DFT results

* Ti<sub>2</sub>Co<sub>2</sub>SiGe (space group Pmc2<sub>1</sub>), Pmc21 order with 25% unlike pairs: PET-OMat-S (machine-learned potential) heat of formation -0.72 eV atom⁻¹
* Be<sub>5</sub>Fe (space group F-43m), +1.5% uniaxial strain along [001]: PBEsol near-Fermi-level density of states (DOS, window half-width ≈ 0.2 eV) 0.542 states/eV per atom, spin polarisation of the electronic states near the Fermi level -57.51 %, largest local spin magnetic moment μ<sub>spin</sub> 1.300 μB, E<sub>MAE</sub> (easy axis > 0) 0.008 meV/atom, magneto-crystalline anisotropy energy (MAE) per volume (positive values favour an easy axis) 0.152 MJ/m³, orbital magnetic moment of the most magnetic element 0.103 μB
* R-Nb<sub>2</sub>O<sub>5</sub>: LDA average electron effective mass 0.53 m₀ [experimental value: Nb2O5 (phase not stated): electron mass = 3 m_e (density-of-states)]
* Ti2CrN3 (space group I4/mmm), -2.25% biaxial strain in the (001) plane, other dimensions held: PBEsol+DMFT max. long-lived d moment (PM state) 1.512 μB, maximum equal-time d-shell moment 2.207 μB
* HgGe<sub>2</sub>SnSe<sub>4</sub> (space group Cmmm): HSE06 (remark: doubtful: it includes the strain energy of another functional's geometry) heat of formation -0.17 eV atom⁻¹
* LaAlC (space group Cmcm): HISS near-Fermi-level density of states (DOS, window half-width ≈ 0.2 eV) 0.115 states/eV per atom
* MnCrP2 (space group P63/mmc): AM05 heat of formation -0.59 eV atom⁻¹
* In<sub>5</sub>GaP<sub>6</sub> (space group P3m1): WC (remark: doubtful: it includes the strain energy of another functional's geometry) heat of formation -0.23 eV atom⁻¹
* Pd10SeS7 (space group P1), -2% uniaxial strain along [010]: PET-OMat-S (machine-learned potential) E<sub>strain</sub> 1.697 meV/atom, uniaxial stress (tension positive) -1.548 GPa
* HfGeO<sub>4</sub> (space group Cmmm): rev-vdW-DF2 frequency of the lowest Γ-point optical mode (negative values denote imaginary frequencies) 125.4 1/cm, strong-absorption onset (α = 10 μm⁻¹) 4.778 eV, reflectance at 589 nm 15.61 %, optical constant n at 589 nm 2.306, k at 589 nm 0.013, optical constant n at 193 nm 2.415
* GeCu<sub>2</sub>O<sub>4</sub> (space group C2/c), -1% biaxial strain in the (110) plane: HSE06 volume 10.8 Å³ per atom
* Y2MnZrS6 (space group R3): HSE06 heat of formation -1.88 eV atom⁻¹